Task: estimate the DD-PBE0 on HSE06 geometries result for palladium replacing hafnium (PdHf) in baddeleyite-type HfO2 (charge +1, spin 1/2, about C1 symmetry, nucleus: O with 3 Hf at 2.04 to 2.18 Å, 2.72 Å from the atom with the most spin).
Answer: Fermi contact hyperfine coupling a_iso of ¹⁷O -9.59 MHz, uniaxial hyperfine constant b of the oxygen-17 nucleus (A∥ = a + 2b) -9.65 MHz, e²qQ/h for ¹⁷O 1.40 MHz and spin density integrated over the atom's Voronoi cell 0.055 electrons

Task: estimate the PBEsol on HSE06 geometries result for Ga on Al's site next to Si on Al's site in α-Al2O3 in R-3c (charge 0, spin 1/2, about C3 symmetry, nucleus: O with 3 Al at 1.81 to 1.91 Å and 1 Ga at 1.96 Å, 1.96 Å from the atom with the most spin, mean of 3 alike) (remark: this charge is never the stable one).
Answer: Fermi contact hyperfine coupling a_iso of ¹⁷O -154 MHz, uniaxial hyperfine constant b of the oxygen-17 nucleus (A∥ = a + 2b) -16.0 MHz, e²qQ/h for ¹⁷O 1.73 MHz and spin density integrated over the atom's Voronoi cell 0.108 electrons

Q: What does HSE give for Si on Hf's site next to interstitial O in HfZrO4 in Pc (polar orthorhombic phase, Hf and Zr in alternate (001) planes, charge +1, spin 1/2, about C1 symmetry, nucleus: O with 1 O at 1.31 Å, 1 Hf at 2.28 Å and 1 Zr at 2.31 Å, 1.31 Å from the atom with the most spin) (remark: this charge is never the stable one)?
A: The Fermi contact hyperfine coupling a_iso of ¹⁷O is -26.6 MHz, the uniaxial hyperfine constant b of the oxygen-17 nucleus (A∥ = a + 2b) is -57.7 MHz, the e²qQ/h for ¹⁷O is -15.3 MHz, the quadrupole asymmetry parameter is 0.85, the spin density integrated over the atom's Voronoi cell is 0.315 electrons and the site-projected net spin of s character (PAW sphere) is 0.005 electrons.

Task: estimate the DD-PBE0 on HSE06 geometries result for silicon replacing zirconium next to hydrogen at an interstitial site (Si_Zr–H_i) in baddeleyite (ZrO2) (charge 0, spin 1/2, about C1 symmetry, nucleus: O with 1 Si at 1.63 Å and 2 Zr at 2.13 to 2.24 Å, 1.63 Å from the atom with the most spin) (remark: this charge is never the stable one).
Answer: Fermi contact hyperfine coupling a_iso of ¹⁷O -45.2 MHz, uniaxial hyperfine constant b of the oxygen-17 nucleus (A∥ = a + 2b) -8.71 MHz, e²qQ/h for ¹⁷O -3.10 MHz and spin density integrated over the atom's Voronoi cell 0.051 electrons